Simulation summary

## hexagonal Nb2Ni12P7 (space group No. 174)
r²SCAN results
remark: metallic, and in good metals electrons carry most of the heat
bulk over shear modulus: 2.71
longitudinal sound speed: 6.53 km/s
transverse sound speed: 3.25 km/s
mean sound speed: 3.64 km/s
Debye temperature: 482 K
minimum lattice thermal conductivity: 1.4 W/(m K)